First-principles data

SrSbS2F in Pnma by HSE06+D3 → calculated direct gap E_g^dir 0.73 eV, mass per unit volume 4.70 g/cm^3, energy above the lowest-energy combination of other phases 7 meV atom⁻¹
Sr3RuO5 in P63/mmc by DFT-r2SCAN → E_form -2.19 eV per atom
RbN in P4/nmm by DFT-r2SCAN → net spin moment 0.00 μB per atom
Sc2In in P63/mmc by DFT-r2SCAN → calculated E_g 0.00 eV
TlFeO(CO3) in Pbca by r²SCAN+U → E_form -1.46 eV per atom
Cs12Ba6MnMo11O48 in P1 by r²SCAN+U → energy above the lowest-energy combination of other phases 11 meV atom⁻¹
PtAu2CrO6 in Cccm by r²SCAN+U (remark: the magnetic order is undecided) → net spin moment 0.24 μB per atom
Rb3Y2(AsO4)3 in R-3c by DFT-r2SCAN → E_form -2.30 eV per atom
Mn2InTiTe5 in P3 by r²SCAN+rVV10 (remark: the magnetic order is undecided) → net spin moment 0.24 μB per atom
Al2SiO5 in C2/m by DFT-r2SCAN → net spin moment 0.00 μB per atom
Y2InGe2 in P4/mbm by DFT-r2SCAN → E_form -0.81 eV per atom
Fe3In5O12 in P-6m2 by DFT-r2SCAN → mass per unit volume 6.36 g/cm^3, energy above the lowest-energy combination of other phases 50 meV atom⁻¹, E_coh 4.74 eV per atom
Rh4SbTe3 in P1 by DFT-r2SCAN → mean atomic volume 20.3 Å^3/atom
InMoO3 in Pnma, start: HSE06 by spin-polarised G₀W₀@HSE06 → separation between the conduction band edge and the lowest unoccupied d level in G₀W₀ starting from HSE06 2.13 eV
GaSnTe in R-3m by r²SCAN+rVV10 → mean atomic volume 32.2 Å^3/atom
Ni2GaAlS5 in P-3m1 by r²SCAN+rVV10 (remark: the magnetic order is undecided) → maximum local magnetic moment 1.42 μB, saturation magnetisation μ_0M_s 0.14 T
CrGa4Ge in C2/m by DFT-r2SCAN → E_form -0.03 eV per atom
V5O12 in P21/c by r²SCAN+U → bulk modulus K 48 GPa
Pd4P in Pm by DFT-r2SCAN → mass per unit volume 10.23 g/cm^3, energy above the lowest-energy combination of other phases 18 meV atom⁻¹, E_coh 4.37 eV per atom, DOS at the Fermi level 0.35 per eV per atom; vs experiment: Pd4P (amorphous): density 10.22 g/cm³
BC2N in P-6m2 by r²SCAN+rVV10 → E_form -0.70 eV per atom
CsPtGe in Cmce by DFT-r2SCAN → net spin moment 0.00 μB per atom
Sr3Nb2As4 in C2/c by DFT-r2SCAN → net spin moment 0.20 μB per atom
Fe2O(PO4) in C2/c by DFT-HSE06 → HSE06 mean altermagnetic band splitting 0.316 eV
CaSiAs2S6 in P1 by DFT-r2SCAN → mass per unit volume 2.65 g/cm^3, energy above the lowest-energy combination of other phases 44 meV atom⁻¹, E_coh 3.80 eV per atom
Bi2ZnTiO6 in P1 by r²SCAN+D4 → mass per unit volume 6.97 g/cm^3
Ta6Re4Au in I4/mmm by DFT-r2SCAN → mass per unit volume 18.37 g/cm^3, energy above the lowest-energy combination of other phases 71 meV atom⁻¹, E_coh 7.74 eV per atom, DOS at the Fermi level 0.43 per eV per atom
RuRe2O6 in Pbcn by DFT-r2SCAN → maximum local magnetic moment 0.20 μB, saturation magnetisation μ_0M_s 0.00 T, magnitude of the spin polarisation of the Fermi-level density of states 0.00 %, energy of the lowest non-ferromagnetic order relative to the ferromagnetic state -5 meV per magnetic atom
InSn2Te in P-3m1 by r²SCAN+rVV10 → mass per unit volume 5.58 g/cm^3, energy above the lowest-energy combination of other phases 19 meV atom⁻¹, E_coh 3.22 eV per atom, DOS at the Fermi level 0.00 per eV per atom
YBiIrSe5 in Pmc21 by r²SCAN+rVV10 → mean atomic volume 22.6 Å^3/atom
Hf2MoO6 in P-1 by r²SCAN+U → E_form -3.21 eV per atom
Mg3BeFe8O16 in P63mc by DFT-r2SCAN → shear modulus 80 GPa, Young's modulus E 210 GPa
K2Ba3Fe8Co2As10 in C2/m by DFT-r2SCAN → mean atomic volume 21.2 Å^3/atom